We ran r²SCAN+rVV10 on rescaled PBEsol geometries on the step edge parallel to [011] between (100) terraces of cobalt in #225 (obtained from the unreconstructed stepped (11 -1 1) surface with single-layer steps and 13.5 Å terraces) (remark: this method missed its lab check) and found that its step formation energy E_step per unit cell along the step is 360 meV and its step line energy is 145.1 meV/Å. When the open step along [11-2] on the Ti-ended (111) surface of TiN in Fm-3m (unreconstructed, one layer high, from the vicinal (153) surface with terraces 4.5 Å wide, second lowest-energy edge termination in PBEsol at midway chemical potentials, whose least coordinated atom is Ti with 2 neighbours, stoichiometric) is calculated with GGA-PBEsol (remark: the same calculation in r2SCAN+rVV10 missed its lab check; the unreconstructed terrace may be unstable against steps), the step formation energy E_step per unit cell along the step is 647 meV and the step line energy is 125.4 meV/Å.